First-principles data

crystal; space group; system; theory; remark; result
Zn₂In₂PNO₂; No. 6; -; PBEsol+D3; -; density of states within about 0.4 eV of the Fermi level 0.075 states/eV per atom
In₂Sb₄Se₄Te₅; -; atomically thin sheet; TASK; doubtful; ionization potential 5.24 eV
Ta₃NbO₁₀; No. 8; N-on-O substitution (site 8 of 8), 5% N; DFT (r2SCAN); -; "lattice constant a 7.675 Å; lattice constant b 7.733 Å; lattice constant c 6.854 Å; mean distance from the doped site to its 2 nearest neighbours 1.950 Å; change in volume per atom 0.606 %"
Sc3PtGa5; P-62m; neutral Pt-on-Sc antisite, 27-atom cell; MS-PBEl; -; density of states within about 0.4 eV of the Fermi level 0.361 states/eV per atom
Ba₂Sr₂Au₄AsP₃; No. 5; -; PET-MAD-S 1.6 (machine-learned potential); -; "shear modulus (Hill average) 31.92 GPa; Young's modulus (Hill average) 81.86 GPa; highest zone-centre vibration of the computed cell 347.2 cm⁻¹; energy of mixing from BaSrAu2P2 and BaSrAu2As2 in the I-4m2 structure 3.492 meV/atom; Poisson's ratio (Hill average) 0.282; longitudinal speed of sound in a polycrystal 3.677 km/s"
Ta₄NbW; No. 123; (101) face, 9.3 Å film; r2SCAN+SOC; -; work function 3.86 eV
YSc₃In₂N₆; No. 10; neutral Sc-site vacancy (site 1 of 2), 24-atom cell; DFT (r2SCAN); -; "net spin moment of the cell 3.002 μB; largest spin moment on one atom 0.342 μB"
Pt₈PdAl₂; No. 12; (100) face, 13.3 Å film; hybrid DFT (HSE06); -; calculated band gap 0.00 eV
V₄Pt₅Pd; No. 123; Ir-on-Pt substitution (site 3 of 3), 20% Ir; SCAN; -; density of states within about 0.4 eV of the Fermi level 0.774 states/eV per atom
LaRhIn; No. 157; neutral La antisite on the In site, 27-atom cell, from the pure elements; DFT (PBEsol); -; formation energy 0.41 eV
thortveitite-type Mn₂As₂O₇; -; (110) face, 5.2 Å film; HSE12; not the ground state; electron affinity 3.67 eV
CaNiCu₄; No. 187; -; BLYP; doubtful: it includes the strain energy of another functional's geometry; formation energy -0.20 eV/atom
Bi₂Ge₃O₉; No. 176; Si-on-Bi substitution, 1 in 4; r2SCAN+D3(BJ)-ATM; -; "calculated widest gap near the Fermi level 2.111 eV; calculated gap between filled and empty levels 2.111 eV"
CuAl₁₁; No. 12; (100) face, 14.5 Å film; DFT (PBEsol); -; work function 4.07 eV
Li₃AlGa₂O₆; No. 12; neutral Li-site vacancy (site 2 of 2), 36-atom cell, from the pure elements; PET-OMat-S+D3(BJ) (machine-learned potential); -; formation energy 4.45 eV
FePt₄Ni₄; No. 139; -; DFT (r2SCAN); -; "density of states within about 0.4 eV of the Fermi level 0.705 states/eV per atom; spin polarisation near the Fermi level -50.70 %; largest spin moment on one atom 3.361 μB"